With vdW-DF2, we obtain for Br adatom on clean NiAl(110) (areal density of adsorbates: 1.08 nm⁻²) a shortest adsorbate–surface Br–Al distance of 2.40 angstrom.
Calculations on HBr on a-Al2O3 with 7.2 F per nm² (molecular adsorption, coverage 0.90 nm⁻²) with r²SCAN+rVV10 (remark: one small patch, and a learned potential made the glass; the surface is metastable, as it has a lower form; a bond of the surface opens) yield a shortest adsorbate–surface Br–Al distance of 2.65 angstrom, a shortest H-bond distance r(H···F), adsorbate Br-H donor of 1.57 angstrom and a largest Δd(Br-H) on adsorption of 0.076 angstrom.